DFT-HSE06 run on monoclinic HfO2 (P21/c), Nb_Hf–S_O, charge 0, spin 1/2, on the O site with 3 Hf at a mean 2.08 Å, about C1 symmetry, nucleus: Hf with 7 O at 2.04 to 2.25 Å, 3.35 Å from the atom with the most spin finished: atomic spin population (Voronoi partitioning) = 0.005 electrons, d-projected spin magnetization within the atom's PAW sphere = 0.004 electrons